{"compound": "YOI on phosphorene", "method": "r2SCAN+rVV10 with HSE06 band edges", "electron barrier from the lower sheet into the upper [eV]": 1.40}
{"compound": "vertical PtSSe/WSTe heterostructure of monolayers", "method": "r2SCAN+rVV10 with HSE06 band edges", "electron barrier from the lower sheet into the upper [eV]": -0.840}
{"compound": "vertical In2Se3-tet/SnSb₂Te₄ heterostructure of monolayers", "method": "r2SCAN+rVV10 with HSE06 band edges", "electron barrier from the lower sheet into the upper [eV]": 0.429}
{"compound": "vertical HgI₂/ZrSe₃ heterostructure of monolayers", "method": "r2SCAN+rVV10 with HSE06 band edges", "electron barrier from the lower sheet into the upper [eV]": 0.634}
{"compound": "vertical GaS/HfNI heterostructure of monolayers", "method": "r2SCAN+rVV10 with HSE06 band edges", "electron barrier from the lower sheet into the upper [eV]": 0.329}
{"compound": "vertical WSeS/HfSSe heterostructure of monolayers", "method": "r2SCAN+rVV10 with HSE06 band edges", "electron barrier from the lower sheet into the upper [eV]": 0.784}
{"compound": "vertical WSTe/WSSe heterostructure of monolayers", "method": "r2SCAN+rVV10 with HSE06 band edges", "electron barrier from the lower sheet into the upper [eV]": 0.322}
{"compound": "vertical HfNCl/MoS₂ heterostructure of monolayers", "method": "r2SCAN+rVV10 with HSE06 band edges", "electron barrier from the lower sheet into the upper [eV]": 0.0745}
{"compound": "vertical PtSe₂/MoS₂ heterostructure of monolayers", "method": "r2SCAN+rVV10 with HSE06 band edges", "electron barrier from the lower sheet into the upper [eV]": 0.0257}
{"compound": "YOI on HfSe3", "method": "r2SCAN+rVV10 with HSE06 band edges", "electron barrier from the lower sheet into the upper [eV]": 2.21}
{"compound": "vertical GeI₂/ZrS₂ heterostructure of monolayers", "method": "r2SCAN+rVV10 with HSE06 band edges", "electron barrier from the lower sheet into the upper [eV]": 1.39}
{"compound": "vertical GeI₂/MoₓW₁₋ₓSe₂ (x = 0.75) heterostructure of monolayers", "method": "r2SCAN+rVV10 with HSE06 band edges", "electron barrier from the lower sheet into the upper [eV]": 0.164}